Calculated properties

Formula	Space group	System	Theory	Remark	Result
Y4NiPd2PtAs4	Pm, No. 6	-	DFT-PBEsol	-	formation energy from the elements -1.18 eV per atom
Ni2CuAl3	P2_1/m, No. 11	neutral copper vacancy defect, 24-atom supercell	DFT (r2SCAN)	-	average outward relaxation of the first-neighbor shell around the defect -0.025 Å; maximum host-atom displacement 0.114 Å
ZnGa2S2Te2	P1, No. 1	-	PET-OMat-S (machine-learned potential)	-	incompressibility 35 GPa
La3Ag3Ga6Al2In	F222, No. 22	-	DFT (r2SCAN)	-	calculated electronic band gap 0.00 eV
MoPt3Cu2 (110)	P4/mmm, No. 123	film thickness 11.7 Å	DFT-PBEsol	-	average DOS within approximately ±0.2 eV of the Fermi level 0.801 states/eV per atom
Zn5In2TeSe7	Cm, No. 8	-	hybrid DFT (HSE06)	-	formation energy from the elements -0.75 eV per atom
RbGd2CuS4	Cmcm, No. 63	substitutional bromine impurity at the sulfur site (next to 2 Cu), substitution level 1/16	DFT-PBEsol	-	calculated maximum gap around the Fermi energy 0.849 eV; calculated energy separation between the highest filled and lowest empty states 0.000 eV
GaAlSe3	-	neutral aluminum vacancy defect in a sheet, 60-atom supercell	r2SCAN+D3(BJ)-ATM	-	calculated maximum gap around the Fermi energy 2.098 eV; calculated energy separation between the highest filled and lowest empty states 0.000 eV
Sc3Pd4Ag	R-3m, No. 166	-	DFT-PBEsol	-	average DOS within approximately ±0.4 eV of the Fermi level 0.597 states/eV per atom
NaTaOCl4	C2/m, No. 12	nanosheet, 2-layer	HSE06+D3	doubtful: the cells may differ in a second way, such as a distortion that only some of them made, so their differences needn't come from the stated change	calculated electronic band gap 4.38 eV
Ag3Al5	P4mm, No. 99	neutral silver vacancy defect (site 3 of 3), 32-atom supercell	DFT-PBEsol	-	average DOS within approximately ±0.4 eV of the Fermi level 0.315 states/eV per atom
Ca3Pt2Ga9	C2/m, No. 12	neutral calcium vacancy defect (12-fold site), 28-atom supercell	r2SCAN+SOC	-	average DOS within approximately ±0.4 eV of the Fermi level 0.304 states/eV per atom
ordered In0.6Ga0.4N	Imm2, No. 44	substitutional antimony impurity at the nitrogen site (site 3 of 3), substitution level 1/15	DSH	doubtful: the run may have ended in a false, metastable or unconverged electronic or spin state	calculated energy separation between the highest filled and lowest empty states 0.000 eV
LaPdPb	P-62m, No. 189	-	hybrid DFT (HSE06)	-	calculated electronic band gap 0.00 eV
FeBi2F8	C2/m, No. 12	neutral bismuth self-interstitial, 33-atom supercell	hybrid DFT (HSE06)	-	calculated energy separation between the highest filled and lowest empty states 1.146 eV; net spin magnetization integrated over the cell 13 μB; maximum local spin moment 3.623 μB
ScAg3As2O8	C2/m, No. 12	substitutional sulfur impurity at the oxygen site (site 1 of 3), substitution level 1/16	hybrid DFT (HSE06)	-	calculated maximum gap around the Fermi energy 2.162 eV; calculated energy separation between the highest filled and lowest empty states 2.162 eV